| Crystal | Space group | Method | Remark | Result |
|---|---|---|---|---|
| tetragonal Ag₂CaGeSi | I4mm, No. 107 | SevenNet-l3i5 (machine-learned potential) | - | G_Hill 23.01 GPa; Hill Young's modulus EH 62.25 GPa; second-order elastic constant C11 99.01 GPa; second-order elastic constant C12 45.14 GPa; second-order elastic constant C13 59.63 GPa; second-order elastic constant C33 115.2 GPa |
| trigonal Al₂Cu₃Ag | P3m1, No. 156 | PET-OMAD-S (machine-learned potential) | - | G_Hill 42.30 GPa; Hill Young's modulus EH 113.7 GPa; second-order elastic constant C11 183.1 GPa; second-order elastic constant C12 105.7 GPa; second-order elastic constant C13 72.00 GPa; second-order elastic constant C33 231.0 GPa |
| tetragonal CaSrGe | P4/nmm, No. 129 | SevenNet-l3i5 (machine-learned potential) | - | G_Hill 12.16 GPa; Hill Young's modulus EH 32.29 GPa; second-order elastic constant C11 52.16 GPa; second-order elastic constant C12 11.77 GPa; second-order elastic constant C13 25.53 GPa; second-order elastic constant C33 54.13 GPa |
| BaHBr2 | P2/m | PET-MAD-S 1.6 (machine-learned potential) | - | G_Hill 10.65 GPa; Hill Young's modulus EH 28.10 GPa; Poisson's ratio (Voigt–Reuss–Hill average) 0.319; speed of sound (longitudinal, polycrystalline) 3.064 km/s; vt (polycrystal) 1.579 km/s; ΘD (elastic) 171.4 K |
| monoclinic Ga₂Ag₇Au₂ | C2/m, No. 12 | PET-MAD-S 1.6 (machine-learned potential) | - | G_Hill 20.43 GPa; Hill Young's modulus EH 56.71 GPa; Poisson's ratio (Voigt–Reuss–Hill average) 0.388; speed of sound (longitudinal, polycrystalline) 3.168 km/s; vt (polycrystal) 1.357 km/s; ΘD (elastic) 175.8 K |
| CrMn2Ni | Fm-3m | r²SCAN | doubtful | G_Hill 55.29 GPa; Hill Young's modulus EH 145.8 GPa; second-order elastic constant C11 174.1 GPa; second-order elastic constant C12 113.2 GPa; second-order elastic constant C44 82.35 GPa; Poisson's ratio (Voigt–Reuss–Hill average) 0.318 |
| rhombohedral Sn₄AgCo₂ | R-3m, No. 166 | PET-OMat-S (machine-learned potential) | - | G_Hill 32.59 GPa; Hill Young's modulus EH 86.16 GPa; second-order elastic constant C11 122.5 GPa; second-order elastic constant C12 62.55 GPa; second-order elastic constant C13 54.24 GPa; second-order elastic constant C33 138.2 GPa |
| hexagonal AlFe₃Sc₂ | P6₃/mmc, No. 194 | r²SCAN | doubtful | G_Hill 62.92 GPa; Hill Young's modulus EH 156.2 GPa; second-order elastic constant C11 210.8 GPa; second-order elastic constant C12 68.43 GPa; second-order elastic constant C13 43.10 GPa; second-order elastic constant C33 180.4 GPa |
| tetragonal GaAgMg₂Se₄ | I-42m, No. 121 | PET-OMat-S (machine-learned potential) | - | G_Hill 15.54 GPa; Hill Young's modulus EH 41.95 GPa; second-order elastic constant C11 60.15 GPa; second-order elastic constant C12 39.88 GPa; second-order elastic constant C13 40.57 GPa; second-order elastic constant C33 56.35 GPa |
| rhombohedral CdZn₃RhY | R3m, No. 160 | GGA-PBEsol | - | G_Hill 56.99 GPa; Hill Young's modulus EH 144.7 GPa; maximum zone-centre phonon frequency ω_max of the modelled cell 297.4 cm^-1; alloy formation enthalpy from the F-43m parent compounds YRhZn₄ and YRhCd₄ 30.76 meV/atom; Poisson's ratio (Voigt–Reuss–Hill average) 0.270; speed of sound (longitudinal, polycrystalline) 4.623 km/s |
| orthorhombic MoNb₃Zr₂N₆ | Amm2, No. 38 | PET-OMAD-S (machine-learned potential) | - | G_Hill 146.4 GPa; Hill Young's modulus EH 373.2 GPa; maximum zone-centre phonon frequency ω_max of the modelled cell 642.1 cm^-1; Poisson's ratio (Voigt–Reuss–Hill average) 0.275; speed of sound (longitudinal, polycrystalline) 7.549 km/s; vt (polycrystal) 4.208 km/s |
| AlInSe5 | Cc | PET-MAD-S 1.6+D3(BJ) (machine-learned potential) | - | G_Hill 9.87 GPa; Hill Young's modulus EH 25.20 GPa; maximum zone-centre phonon frequency ω_max of the modelled cell 415.1 cm^-1; alloy formation enthalpy from the Cc parent compounds In₂Se₅ and Al₂Se₅ 10.30 meV/atom; Poisson's ratio (Voigt–Reuss–Hill average) 0.276; speed of sound (longitudinal, polycrystalline) 2.574 km/s |
| orthorhombic InGa₂NiLu₃Ge₂ | Amm2, No. 38 | PET-OMat-S (machine-learned potential) | - | G_Hill 35.30 GPa; Hill Young's modulus EH 91.68 GPa; maximum zone-centre phonon frequency ω_max of the modelled cell 200.3 cm^-1; alloy formation enthalpy from the P-62m parent compounds Lu₃NiGa₂Ge₃ and Lu₃NiGa₂In₃ 7.276 meV/atom; Poisson's ratio (Voigt–Reuss–Hill average) 0.299; speed of sound (longitudinal, polycrystalline) 3.628 km/s |
| monoclinic Ag₄Pt₃Rh₄Pd | Cm, No. 8 | MACE-MPA-0 (machine-learned potential) | - | G_Hill 59.96 GPa; Hill Young's modulus EH 160.2 GPa; maximum zone-centre phonon frequency ω_max of the modelled cell 200.2 cm^-1; alloy formation enthalpy from the P2/m parent compounds RhPtAg and PdRhAg -3.364 meV/atom; Poisson's ratio (Voigt–Reuss–Hill average) 0.336; speed of sound (longitudinal, polycrystalline) 4.242 km/s |
| Hg2Zn5Te7 | Cm | GGA-PBEsol | - | G_Hill 20.60 GPa; Hill Young's modulus EH 53.97 GPa; Poisson's ratio (Voigt–Reuss–Hill average) 0.310 |
| tetragonal B₅N₄P | I-4m2, No. 119 | PET-OMAD-S (machine-learned potential) | - | G_Hill 284.2 GPa; Hill Young's modulus EH 648.8 GPa; second-order elastic constant C11 626.8 GPa; second-order elastic constant C12 61.25 GPa; second-order elastic constant C13 181.3 GPa; second-order elastic constant C33 626.0 GPa |